First-principles data

| formula | space group | case | functional | remark | result |
|---|---|---|---|---|---|
| wurtzite GaN | P6<sub>3</sub>mc | P–Mn complex (PN–MnGa), charge +1, spin 3/2, about Cs symmetry, nucleus: Ga with 4 N at 1.93 to 1.98 Å, 3.28 Å from the atom with the most spin, mean of 2 alike | PBEsol on HSE06 geometries | - | quadrupole coupling eQVzz/h of ⁶⁹Ga 9.67 MHz; net spin on the atom (in its Voronoi cell) 0.013 electrons |
| β-Ga2O3 | C2/m | Al on Ga's site next to Be on Ga's site, charge +1, spin 1, on the Ga site with 4 O at a mean 1.84 Å and the Ga site with 6 O at a mean 2.00 Å, about C1 symmetry, nucleus: Ga with 4 O at 1.81 to 1.93 Å, 3.37 Å from the atom with the most spin | HSE06 | the sign means little, as η is near 1 | quadrupole coupling eQVzz/h of ⁶⁹Ga 31.2 MHz; field-gradient asymmetry η 0.90 |